First-principles data

We ran r2SCAN+rVV10 on the (10-17) surface plane of Bi3AsTe6 (space group R3m, #160) and found that its surface energy γ is 0.40 J m-2. We ran r2SCAN+rVV10 on the (0001) surface of InGaSe3 (space group P61) (remark: may be polar) and found that its surface energy γ is 0.50 J m-2.